DD-RSH-CAM run on GeAsSe in Pnna, interstitial C (remark: a lower state may be missing; this method missed its lab check on levels) finished: zero-phonon transition energy for electron capture by the q = +1 defect = 1.45 eV, reorganisation energy λ for electron capture by a centre of charge +1 = 0.18 eV, average phonon energy ⟨ħω⟩ for electron trapping at a defect of charge +1 = 27 meV, classical nonradiative multiphonon (NMP) barrier for electron capture in charge state +1 = 2.16 eV, free-to-bound emission peak (radiative electron capture, initial q = +1) = 1.26 eV, full width at half maximum of the emission band at 300 K for electron capture at charge +1 = 0.24 eV
DD-RSH-CAM run on c-BN, W_B finished: no-phonon line energy for hole trapping by the defect in charge state 0 = 4.70 eV, relaxation energy E_rel (hole capture, initial charge 0) = 0.56 eV, mean phonon energy ħω for hole capture at q = 0 = 103 meV, classical barrier height Eb for nonradiative h⁺ capture at q = 0 = 7.60 eV, peak emission energy Eem for hole capture at charge 0 (if radiative) = 4.14 eV, PL FWHM (300 K, hole capture, initial charge 0) = 0.58 eV
r2SCAN with HSE06 band edges + a polaron self-interaction correction run on C-type Y2O3, Mg_Y, 24d site, 6-fold O coordination, mean distance 2.28 Å (remark: a charge may not be stable; this method missed its lab check on levels) finished: zero-phonon transition energy for electron capture by the q = 0 defect = 4.32 eV, reorganisation energy λ for electron capture by a centre of charge 0 = 1.11 eV, average phonon energy ⟨ħω⟩ for electron trapping at a defect of charge 0 = 49 meV, lower limit of the Huang-Rhys parameter for electron capture at q = 0 = 22.5, classical nonradiative multiphonon (NMP) barrier for electron capture in charge state 0 = 2.33 eV, full width at half maximum of the emission band at 300 K for electron capture at charge 0 = 0.64 eV
HSE06 run on α-Si3N4 in P31c, Y on Si's site, on the 6c site with 4 N neighbours at a mean 1.74 Å (remark: not checked against measurements) finished: zero-phonon transition energy for electron capture by the q = 0 defect = 4.66 eV, reorganisation energy λ for electron capture by a centre of charge 0 = 1.72 eV, free-to-bound emission peak (radiative electron capture, initial q = 0) = 2.94 eV, full width at half maximum of the emission band at 300 K for electron capture at charge 0 = 0.87 eV
r2SCAN with HSE06 band edges run on bixbyite In2O3 in Ia-3, Mo on In's site, on the 24d site with 6 O neighbours at a mean 2.19 Å (remark: a lower state may be missing) finished: no-phonon line energy for hole trapping by the defect in charge state +2 = 1.79 eV, relaxation energy E_rel (hole capture, initial charge +2) = 0.77 eV, mean phonon energy ħω for hole capture at q = +2 = 71 meV, S (Huang–Rhys, lower bound) for h⁺ capture at q = +2 = 10.8, classical barrier height Eb for nonradiative h⁺ capture at q = +2 = 0.33 eV, PL FWHM (300 K, hole capture, initial charge +2) = 0.59 eV
r2SCAN with HSE06 band edges run on c-BAs, La_B (remark: not converged with the cell's size) finished: zero-phonon transition energy for electron capture by the q = +1 defect = 1.40 eV, reorganisation energy λ for electron capture by a centre of charge +1 = 0.15 eV, average phonon energy ⟨ħω⟩ for electron trapping at a defect of charge +1 = 36 meV, lower limit of the Huang-Rhys parameter for electron capture at q = +1 = 4.3, classical nonradiative multiphonon (NMP) barrier for electron capture in charge state +1 = 2.54 eV, full width at half maximum of the emission band at 300 K for electron capture at charge +1 = 0.22 eV
DD-RSH-CAM run on α-quartz SiO2 in P3221, Al_Si (remark: a lower state may be missing; this method missed its lab check on levels) finished: zero-phonon transition energy for electron capture by the q = 0 defect = 7.38 eV, reorganisation energy λ for electron capture by a centre of charge 0 = 1.85 eV, average phonon energy ⟨ħω⟩ for electron trapping at a defect of charge 0 = 92 meV, lower limit of the Huang-Rhys parameter for electron capture at q = 0 = 20.0, classical nonradiative multiphonon (NMP) barrier for electron capture in charge state 0 = 4.15 eV, free-to-bound emission peak (radiative electron capture, initial q = 0) = 5.54 eV
r2SCAN with HSE06 band edges + a polaron self-interaction correction run on α-Al2O3 in R-3c, Na_Al finished: zero-phonon transition energy for electron capture by the q = -1 defect = 5.60 eV, reorganisation energy λ for electron capture by a centre of charge -1 = 1.47 eV, average phonon energy ⟨ħω⟩ for electron trapping at a defect of charge -1 = 86 meV, lower limit of the Huang-Rhys parameter for electron capture at q = -1 = 17.2, classical nonradiative multiphonon (NMP) barrier for electron capture in charge state -1 = 2.88 eV, full width at half maximum of the emission band at 300 K for electron capture at charge -1 = 0.87 eV